Simulation summary

Compound & System & Theory & Remark & Parent-crystal ΔE vs. bulk monoclinic (P21/c) [meV per cation] \\
\hline
freestanding ZrO2 membrane with (110) faces and 6 cation layers, derived from the tetragonal P42/nmc polymorph & indexed on a 3.6 × 3.6 × 5.2 Å cell, with 1 HF taken up on each face per 26 Å² cell & r2SCAN+rVV10 & not checked against measurements & 60.9 \\
nonpolar o-phase (Pbcn) Hf0.5Zr0.5O2 (111) film with 4 layers of metal ions and vacuum on both sides & indexed on a 4.9 × 5.7 × 5.2 Å cell, Hf and Zr in alternate planes, bare & r2SCAN+rVV10 & not checked against measurements & 131.9 \\
free-standing (011) slab of polar orthorhombic (Pca21) HfO2 with 8 cation layers & polar axis c, with 3 × (O replaced by NH) on each face per 37 Å² cell & r2SCAN+rVV10 & not checked against measurements & 44.8 \\